Calculated properties

r²SCAN+rVV10 shifted to the HSE06 gap gives triclinic C22H20CdN6O10 (space group P-1, no. 2) an energy at which direct absorption first reaches 1 per micrometre of 3.31 eV, a computed optical absorption onset relative to E_g of 0.04 eV, an energy at which direct absorption first reaches 10 per micrometre of 3.32 eV, an optical absorption coefficient for vertical transitions at a wavelength of 589 nm of 0.00 per μm and an ideal solar cell efficiency for a 0.5 μm thick absorber with direct absorption only of 2.2 %. DFT-HSE06 gives orthorhombic NbLiCs2Se4 (space group Fddd, no. 70) a computed band gap E_g of 2.69 eV. DFT-r2SCAN gives monoclinic MoW5V4 (space group C2/m, no. 12) a D(E_F) with spin-orbit interaction of 0.64 per eV per atom. DFT-HSE06 gives trigonal SrGeSeO6 (space group P-31c, no. 163) a computed band gap E_g of 4.87 eV. r²SCAN+U predicts that CuMg30ZnO32 (space group P4/mmm) has a Cu 3d orbital occupancy per atom of 9.2, a mean energy of the filled copper 3d states measured from the valence band edge of -3.61 eV, a Zn 3d orbital occupancy per atom of 9.9, a mean energy of the filled zinc 3d states measured from the valence band edge of -5.08 eV, an O 2p orbital occupancy per atom of 5.5 and a mean energy of the filled oxygen 2p states measured from the valence band edge of -2.66 eV. DFT-HSE06 predicts that tetragonal In2ZnRh4Ni (space group P4/mmm, no. 123) has a computed band gap E_g of 0.00 eV. r²SCAN+rVV10 predicts that monoclinic Tl3CmCl6 (space group P21/c, no. 14) has a Tl 6s orbital occupancy per atom of 1.9, a mean energy of the filled thallium 6s states measured from the valence band edge of -3.05 eV, a Tl 6p orbital occupancy per atom of 0.7, a Cm 6d PDOS per atom integrated over occupied states of 1.7, a Cm 5f PDOS per atom integrated over occupied states of 7.1 and a centroid of the occupied Cm 5f PDOS (VBM set to zero) of -1.63 eV. DFT-r2SCAN predicts that orthorhombic InRh6Sc5 (space group Immm, no. 71) has an ε_1 at 633 nm of -4.6 and an imaginary part of the dielectric function at 633 nm of 12. r²SCAN+rVV10 shifted to the HSE06 gap gives Zn2P2S6 (space group P-1) a RI at 589 nm (close to the ab-plane normal) of 2.29, a refractive index at 589 nm in a direction 38° from the b axis of 2.59 and an index of refraction at 14° to the a-axis for a wavelength of 589 nm of 2.65. DFT-r2SCAN predicts that monoclinic ZnBa2Ge2 (space group C2/m, no. 12) has a computed band gap E_g of 0.00 eV. DFT-r2SCAN predicts that tetragonal Co2ErSi2 (space group I4/mmm, no. 139) has a plasma energy of 4.07 eV, an rms Fermi velocity ⟨v_F²⟩^(1/2) of 4.70 ×10⁵ m/s, a λ × ρ_0 of 15.0 ×10⁻¹⁶ Ω m², a ħω_p,min of 3.48 eV, a ħω_p (max) of 5.04 eV and a product of resistivity and electron mean free path along the most favourable axis of 10.9 ×10⁻¹⁶ Ω m². r²SCAN+rVV10 gives monoclinic WBaS4 (space group P21/c, no. 14) an electric field gradient V_zz at Ba of 6.02 ×10²¹ V/m², an EFG asymmetry (Ba) of 0.24, a Ba quadrupolar coupling constant C_Q (absolute value) of 34.3 MHz, a highest pure quadrupole resonance frequency of barium of 17.3 MHz, an electric field gradient V_zz at W of -3.09 ×10²¹ V/m² and an EFG asymmetry (W) of 0.27. DFT-r2SCAN predicts that orthorhombic Zr3C (space group Immm, no. 71) has a lightness (L*) of 73, an a* (CIELAB colour) of 1, a b* of -1 and a C* value in CIELAB color space of 1. DFT-r2SCAN predicts that rhombohedral InTlCd2La4 (space group R-3m, no. 166) has a Tl 6s orbital occupancy per atom of 1.4, a centre of gravity of the occupied Tl 6s states with respect to the Fermi energy of -6.64 eV, a Tl 6p orbital occupancy per atom of 2.3, a centre of gravity of the occupied Tl 6p states with respect to the Fermi energy of -1.28 eV, an In 5s orbital occupancy per atom of 1.2 and a centre of gravity of the occupied In 5s states with respect to the Fermi energy of -5.32 eV. DFT-r2SCAN predicts that BaPt2Al5 (space group Immm) has an electric field gradient V_zz at Ba of 12.4 ×10²¹ V/m², an EFG asymmetry (Ba) of 0.42, a Ba quadrupolar coupling constant C_Q (absolute value) of 71.0 MHz and a highest pure quadrupole resonance frequency of barium of 36.5 MHz. DFT-r2SCAN gives tetragonal TiMg3SrN4 (space group I41/a, no. 88) an E_form of -1.27 eV atom⁻¹. DFT-r2SCAN gives Na3AgS2 (space group Ibam) an Ag 4d orbital occupancy per atom of 9.8, a mean energy of the filled silver 4d states measured from the valence band edge of -2.93 eV, a S 3p orbital occupancy per atom of 5.3 and a mean energy of the filled sulfur 3p states measured from the valence band edge of -1.13 eV. DFT-r2SCAN gives tetragonal ZnMgY2 (space group P4/mmm, no. 123) a volume of 24.9 Å^3/atom. r²SCAN+rVV10 gives monoclinic BiLaS3 (space group P21/c, no. 14) a mean Bader effective charge Q_B of La of 1.94 e, a mean Bader effective charge Q_B of Bi of 1.36 e and a mean Bader effective charge Q_B of S of -1.10 e. DFT-r2SCAN gives orthorhombic ZnCu2MgSr (space group Imm2, no. 44) an imaginary part of the interband dielectric function at 0.5 eV of 106, an imaginary part of the interband dielectric function at 0.75 eV of 56, an imaginary part of the interband dielectric function at 1 eV of 33, an imaginary part of the interband dielectric function at 1.25 eV of 22, an imaginary part of the interband dielectric function at 1.5 eV of 13 and an imaginary part of the interband dielectric function at 2 eV of 9.6. DFT-r2SCAN gives orthorhombic Cu6BaGe2S8 (space group Pbcm, no. 57) a Ge 4p orbital occupancy per atom of 2.2, a S 3p orbital occupancy per atom of 4.8 and a mean energy of the filled sulfur 3p states measured from the valence band edge of -4.12 eV. DFT-r2SCAN predicts that monoclinic Pd2Gd5O12 (space group C2/m, no. 12) has a product of resistivity and electron mean free path along the least favourable axis of 207 ×10⁻¹⁶ Ω m² and a transport spin polarisation of 100 %. DFT-r2SCAN predicts that triclinic Ti3MgEu4O12 (space group P-1, no. 2) has a volume of 11.8 Å^3/atom. DFT-r2SCAN predicts that trigonal IrAcNa2H8 (space group P-3m1, no. 164) has a valence-band separation E_v1 − E_v2 of 0.95 eV.